Crystal	Space group	Functional	Bulk modulus B [GPa]
rhombohedral Al3 Cr1 O6	R3, No. 146	r²SCAN+U	250
tetragonal Be1 Fe2 Si1 Y1	I4mm, No. 107	r2SCAN meta-GGA	115